Computed values

We ran DFT-r2SCAN on Cu2Au6Al (Fmmm) and found that its σ_abs/V for a small spherical nanoparticle in water at λ = 400–700 nm is 27 μm²/μm³ and its σ_abs/V for a small spherical nanoparticle in water at λ = 700–1350 nm is 1.6 μm²/μm³.
When C12H10Li2N4O10 (P2_1/m, monoclinic) is calculated with r2SCAN+rVV10 shifted to the HSE06 gap, the direct optical absorption onset E_onset at 1 μm⁻¹ is 4.13 eV, the calculated offset of the absorption onset above the band gap is 0.21 eV, the direct optical absorption onset E_onset at 10 μm⁻¹ is 5.01 eV, the α at 589 nm (direct transitions only) is 0.00 per μm and the ideal solar cell efficiency η (thickness L = 0.5 μm, direct absorption) is 0.0 %.
We ran DFT-r2SCAN on Rh4TaMg3 (Pmmm, orthorhombic) and found that its free-carrier plasma frequency is 3.85 eV, its rms Fermi velocity ⟨v_F²⟩^(1/2) is 4.97 ×10⁵ m/s, its figure of merit ρ0λ is 17.9 ×10⁻¹⁶ Ω m², its ħω_p,min is 3.40 eV, its ħω_p (max) is 4.13 eV and its electrical resistivity times electron mean free path (ρ·λ) for transport along the best axis is 15.7 ×10⁻¹⁶ Ω m².
When CrAlIn2O6 (R3, rhombohedral) is calculated with r2SCAN+U, the chromium site moment is 2.44 μ_B.
When GdYPI2 (P3m1) is calculated with r2SCAN+rVV10, the size of the spin moment per gadolinium atom with spin-orbit interaction included is 7.02 μ_B.
We ran DFT-r2SCAN on Ni6HfSc5 (Immm, orthorhombic) and found that its unscreened free-carrier plasma energy ħω_p is 5.67 eV, its lowest bare plasma energy over all polarisations is 5.32 eV, its lowest plasmon frequency is 13.52 eV, its fraction of incident sunlight absorbed by an opaque specimen is 42 %, its daylight transmittance of a 10 nm film is 46 % and its width of the photon-energy range with hyperbolic dispersion is 0.00 eV.
We ran DFT-r2SCAN on AgPd2Sc (P4/mmm, tetragonal) (remark: elastically unstable) and found that its C11 is 142 GPa, its C12 is 144 GPa, its C13 is 98.8 GPa, its C33 is 192 GPa, its C44 is 59.3 GPa and its C66 is 77.2 GPa.
We ran r2SCAN+rVV10 on InRb2Cs3Br6 (C2/m, monoclinic) and found that its Cs 5p PDOS per atom integrated over occupied states is 6.0, its mean energy of the filled cesium 5p states measured from the valence band edge is -7.59 eV, its Rb 4p PDOS per atom integrated over occupied states is 6.0, its mean energy of the filled rubidium 4p states measured from the valence band edge is -9.97 eV, its In 5s PDOS per atom integrated over occupied states is 1.9 and its mean energy of the filled indium 5s states measured from the valence band edge is -2.20 eV.
When Zr6RhPd (R-3) is calculated with DFT-r2SCAN, the maximum ρλ over the transport axes is 15.6 ×10⁻¹⁶ Ω m².
We ran DFT-r2SCAN on LaSeS (P4/nmm, tetragonal) and found that its shear modulus μ is 37.4 GPa, its elastic modulus is 96.9 GPa, its Poisson's coefficient ν is 0.29, its ρ is 5.71 g/cm^3, its bulk modulus B is 78.1 GPa and its universal elastic anisotropy index is 0.24.
We ran r2SCAN + SOC on C14H11NO (P-1, triclinic) and found that its spin splitting of the valence band is 0.00 meV, its VB spin-splitting coefficient α is 0.00 eV Å, its spin splitting of the conduction band is 0.00 meV and its conduction-band spin-splitting coefficient α is 0.00 eV Å.
When Ta2YRb3O8 (P-3m1, trigonal) is calculated with DFT-HSE06, the calculated minimum vertical gap between the valence and conduction bands is 5.97 eV, the calculated band gap including spin-orbit coupling is 5.89 eV and the calculated minimum direct band gap with spin-orbit coupling is 5.94 eV.